Simulation summary

oxygen vacancy, low-density amorphous InGaZnO<sub>4</sub>, 5.24 g/cc (168-atom sample no. 8, Fermi level at the conduction band minimum, against ½O2) was studied in hybrid DFT (HSE06) (remark: a learned potential made the glass; not checked against measurements), where its defect formation energy at the lowest-energy site, q = +2 equals 2.66 eV.